Simulation summary

orthorhombic CsYHgS3 (Cmcm) / DFT-HSE06 / calculated band gap: 3.1 eV